First-principles data

1. amorphous Al2O3 with 7.2 OH per nm², Mg atom (bonded to 2 C, and to 4 O of the surface) of intact adsorbed MgCp2, coverage 0.90 per nm²: r2SCAN+rVV10 (remark: one small patch, and a learned potential made the glass; the surface is metastable, as it has a lower form; partly dissociated, with a bond stretched by over 18%; a bond of the surface opens) smallest bond length d(Mg–C) 2.29 Å, distance from Mg to its farthest bonded C neighbor 2.47 Å, shortest Mg–O bond length to the surface 2.03 Å, d_max(Mg–O_surf) 2.27 Å, height relative to the topmost heavy atom of the surface before adsorption -0.5 Å